Computed values

With r2SCAN, we obtain for KInAs2O7 (P-1) an E_form of -1.67 eV atom⁻¹.
With HSE06, we obtain for Rb2Cu3F8 (C2/m, no. 12) a calculated smallest direct band-gap energy Eg,dir of 4.47 eV.
Calculations on MgP2 (P43212) with HSE06 yield a calculated band gap Eg of 2.15 eV.
With r²SCAN+rVV10, we obtain for NaLiHfTe3 (P21/m, no. 11) an avg. Bader charge (Na) of 0.87 e, an avg. Bader charge (Li) of 0.86 e, an avg. Bader charge (Hf) of 1.86 e and an avg. Bader charge (Te) of -1.20 e.
Calculations on Sr4S3 (R-3m) with r²SCAN+rVV10 yield an electron population outside the atomic regions per formula unit of 0.81.
With r²SCAN+rVV10, we obtain for La2AsTe (P4/mmm, no. 123) a Fermi-level DOS including spin-orbit effects of 0.38 per eV per atom.
Calculations on FrPdTe (C2/m, no. 12) with r²SCAN+rVV10 yield a real part of the dielectric constant at a wavelength of 633 nm of 4.4 and an absorptive part ε2 of the complex permittivity for 633 nm light of 2.3.
Calculations on Ni2PtSe6 (C2/m, no. 12) with r²SCAN+rVV10 yield an E_form of -0.36 eV atom⁻¹.
Calculations on Ta2Pt3Se8 (Pbam) with r2SCAN yield an electron effective mass along a of 0.32 mₑ, a b-axis electron effective mass of 0.90 mₑ and an electron effective mass along c of 1.1 mₑ.
Calculations on Cu4AgZn8 (I4/mmm, no. 139) with r2SCAN yield an electronic density of states at the Fermi level N(EF) of 0.19 per eV per atom.
Calculations on Sr2Ga2Si (C2/m, no. 12) with r2SCAN yield a first-neighbor distance r(Ga–Ga) of 2.42 Å, a shortest Ga–Si bond length of 2.47 Å, a shortest Sr–Ga bond length of 3.25 Å and a shortest Sr–Si bond length of 3.27 Å.
Calculations on Cs3La2NpS6 (C2/m, no. 12) with r²SCAN+rVV10 yield a b-axis electron effective mass of 0.52 mₑ, an electron effective mass in a direction tilted 5 degrees from the a axis of 0.54 mₑ and an electron effective mass me* at 5° from the (001) normal of 0.63 mₑ.
With r²SCAN+U, we obtain for BaYCoMnO5 (Cm, no. 8) an orbital-resolved DOS at EF for Ba 5d (eV⁻¹ per Ba atom) of 0.003, an orbital-resolved DOS at EF for Y 4d (eV⁻¹ per Y atom) of 0.009, an orbital-resolved DOS at EF for Co 3d (eV⁻¹ per Co atom) of 0.12, an orbital-resolved DOS at EF for Mn 3d (eV⁻¹ per Mn atom) of 0.37 and an orbital-resolved DOS at EF for O 2p (eV⁻¹ per O atom) of 0.078.
With r2SCAN, we obtain for CaY2F8 (C2/m, no. 12) a 4d-projected electron count per Y site in the occupied bands of 0.9, a VBM-referenced center of mass of the occupied Y 4d partial DOS of -2.31 eV, a 2p-projected electron count per F site in the occupied bands of 5.6 and a VBM-referenced center of mass of the occupied F 2p partial DOS of -1.44 eV.
Calculations on Fe8Ir (I4/mmm, no. 139) with r2SCAN yield an orbital-resolved DOS at EF for Fe 3d (eV⁻¹ per Fe atom) of 0.63 and an orbital-resolved DOS at EF for Ir 5d (eV⁻¹ per Ir atom) of 0.47.
With r2SCAN, we obtain for HfAgAu4 (C2/m, no. 12) an elastic tensor component C46 of -5.6 GPa.